First-principles data

amorphous SiO2 with 4.1 OH per nm², etch step (*O)3Si(OH) + HF(g) + MeOH(g) → (*O)3SiF + CH3OH(g) + H2O(g) (HF replacing OH, with MeOH as the proton's relay), at a site where one Si atom starts bonded to O at 1.59, O at 1.61, O at 1.64, O at 1.65 Å, 1.45 nm² cell by rev-vdW-DF2//r2SCAN+rVV10 (remark: not checked against measurements; one patch of a glass that a learned potential made; one site of one small amorphous model; the surface is metastable, as it has a lower form) => co-adsorption energy of both molecules before reaction (negative if bound) -1.47 eV, reaction energy ΔE = E(separated products) − E(separated reactants) -0.06 eV, minimum ΔE_rxn over the sites sampled (separated reactants → separated products) -0.25 eV, E(adsorbed products) − E(separated reactants) -0.85 eV
single H atom trapped in an O vacancy in low-density amorphous InGaZnO₄ (5.24 g cm⁻³), mean of the values at the individual sites by DD-PBE0 + transition-state theory with r2SCAN prefactors (remark: a learned potential made the glass; not checked against measurements) => common logarithm of the jump frequency in s⁻¹ for the lowest-barrier H migration step among metal cations, charge state +1, at 100 °C -4.5, common logarithm of the jump frequency in s⁻¹ for the lowest-barrier H migration step among metal cations, charge state +1, at 250 °C 0.6, common logarithm of the jump frequency in s⁻¹ for the lowest-barrier H migration step among metal cations, charge state +1, at 400 °C 3.4